BaHo₂PdO₅(101) surface (space group P4/mbm), 4.3 Å film | DFT-PBEsol | average nearest-neighbor distance 2.119 Å | slab thickness d between the centres of the outermost atoms 3.143 Å | shortest interatomic distance 1.957 Å
ordered ZnS₀.₅Te₀.₅ (space group I4̄2d) | hybrid DFT (HSE06) | atomic volume 24.1 Å^3/atom
NiTeS₂ (space group R3̄m), Vac_Te×, 28-atom cell | r2SCAN+SOC | D(E) averaged from about 0.4 eV below to about 0.4 eV above E_F 0.588 states/eV per atom
V₈Ru(110) surface (space group I4/mmm), 18.8 Å film | DFT-PBEsol | WF 4.85 eV
CoCu2 (space group P2/m), (001) surface, 6.2 Å film | MEAM (force field) | specific surface energy 1.41 J/m²
Cr₃Ir (space group Pm3̄n) | OFR2 | D(E) averaged from about 0.4 eV below to about 0.4 eV above E_F 1.388 states/eV per atom
chalcopyrite silver aluminum selenide, Zr_Ag, 1 in 10 | DFT-PBEsol (remark: doubtful: the moment doesn't fit the electron count, so bands are partly filled on this k-mesh) | net magnetic moment of the simulation cell (spin only) 2.139 μ_B | largest atomic spin magnetic moment 1.014 μ_B
In₅Te₂SeS₂ (space group C2/m), Sᵢ×, 30-atom cell | hybrid DFT (HSE06) | D(E) averaged from about 0.4 eV below to about 0.4 eV above E_F 0.283 states/eV per atom
inverse Heusler Fe₂CoGe, Li_Ge, 1 in 8 | PET-OMat-S (machine-learned potential) | substitution energy 1.27 eV
BaMg₂AgZn (space group I4mm) | PET-MAD-S 1.6 (machine-learned potential) | frequency of the lowest Γ-point optical mode (negative values denote imaginary frequencies) 82.24 cm^-1
WMoGe2Si2 (space group P4/mmm), (110) surface, 6.9 Å film | hybrid DFT (HSE06) (remark: doubtful: it includes the strain energy of another functional's geometry) | specific surface energy 2.32 J/m²
LaPdNiGe₂ (space group P4/nmm) | DFT (r2SCAN) | D(E) averaged from about 0.2 eV below to about 0.2 eV above E_F 0.562 states/eV per atom
calcium orthostannate (Ca₂SnO₄) (space group Pbam), vanadium at the Sn position, 1 in 4 | HSE06+SOC | computed widest DOS gap near the Fermi level E_F 3.711 eV | computed gap between the highest occupied and lowest unoccupied levels 3.711 eV | net magnetic moment of the simulation cell (spin only) 1 μ_B | largest atomic spin magnetic moment 1.003 μ_B | magnitude of the largest atomic orbital magnetic moment 0.031 μ_B; vs experiment: undoped Ca2SnO4 (Pbam): band gap 5.05 eV
Cs₂SnCl₂I₂ (space group I4/mmm) | SevenNet-l3i5 (machine-learned potential) | K_0 12 GPa
TaAu₅(110) surface (space group C2/m), 5.6 Å film | DFT-PBEsol (remark: doubtful: this method may have relaxed the cell to another structure than the given one) | D(E) averaged from about 0.2 eV below to about 0.2 eV above E_F 0.580 states/eV per atom
Ti₃Ru₄Zn(112̄0) surface (space group R3̄m), 10.7 Å film | DFT (r2SCAN) | specific surface energy 2.51 J/m²
Cs₂PbCl₂IBr (space group Fmm2) | DFT (LDA) (remark: doubtful: it includes the strain energy of another functional's geometry) | E_mix (ref. Cs₂PbCl₂Br₂ and Cs₂PbCl₂I₂, both I4/mmm) 2.868 meV atom⁻¹
ordered Si₀.₅Ge₀.₅ (space group P4̄m2), As_Ge (next to 4 Si), 1 in 32 | DFT (r2SCAN) (remark: doubtful) | substitution energy 0.45 eV
Zr₃Zn₄In₂(001) surface (space group C2/m), 14.7 Å film | DFT (r2SCAN) | average nearest-neighbor distance 2.668 Å | slab thickness d between the centres of the outermost atoms 12.70 Å | shortest interatomic distance 2.455 Å
t-lanthanum vanadate, Au_V, 1 in 6 | hybrid DFT (HSE06) | substitution energy 13.52 eV
Ti₃Ir₂Zn₃ (space group P6̄2m), Znᵢ×, 24-atom cell, from the pure elements | rev-vdW-DF2 (remark: doubtful: it includes the strain energy of another functional's geometry) | defect formation energy -0.16 eV
Np₂TaRh₉ (space group P3̄m1) | SOGGA (remark: doubtful: the cell isn't fully relaxed) | total magnetic moment per atom 0.00 Bohr magnetons per atom
Mg₂Ga₂Al₃ (space group C2/m), In_Ga, 1 in 8 | DFT (LDA) (remark: doubtful: it includes the strain energy of another functional's geometry) | substitution energy 0.55 eV
Ti₂Pt₂SSe₇ (space group P3m1), S_Se× (site 2 of 7), 36-atom cell | HSE06+D3(BJ) (remark: doubtful: the average over energy may be far from the value at the Fermi level itself, and can even change the other way) | D(E) averaged from about 0.4 eV below to about 0.4 eV above E_F 0.175 states/eV per atom
ordered GaTe₀.₅Se₀.₅ (space group P1̄), Vac_Ga× (site 2 of 4), 32-atom cell, from the pure elements | rVV10 (remark: doubtful) | defect formation energy 1.70 eV
cesium octahydrotriborate (CsB₃H₈) (space group Cmcm), Vac_H× (site 2 of 3), 72-atom cell, from the pure elements | SevenNet-l3i5 (machine-learned potential) | defect formation energy 0.47 eV
MoAs2 (space group C2/m) | r2SCAN+SOC | D(E) averaged from about 0.4 eV below to about 0.4 eV above E_F 0.363 states/eV per atom
orthorhombic SrCuO₂, Mo_Cu, 1 in 8 | hybrid DFT (HSE06) | D(E) averaged from about 0.4 eV below to about 0.4 eV above E_F 0.046 states/eV per atom | largest atomic spin magnetic moment 0.677 μ_B
Al₆PAs₄Sb (space group Pm), Te_Sb, 1 in 4 | hybrid DFT (HSE06) (remark: doubtful: it includes the strain energy of another functional's geometry) | substitution energy 0.44 eV
Pt₂Zn₄AlSi(112̄0) surface (space group P6̄m2), 10.4 Å film | PET-OMAD-S (machine-learned potential) | specific surface energy 1.32 J/m²
Ti₂ZrMoTe₈, Vac_Te× (next to 2 Ti and 1 Zr) in a sheet, 24-atom cell | mBEEF (remark: not the ground state; doubtful) | WF 5.19 eV
CrMn₂Al(110) surface (space group P4/mmm), 4.0 Å film | DFT (r2SCAN) (remark: doubtful) | D(E) averaged from about 0.2 eV below to about 0.2 eV above E_F 0.564 states/eV per atom | spin polarization ratio near the Fermi energy -13.29 % | largest atomic spin magnetic moment 3.239 μ_B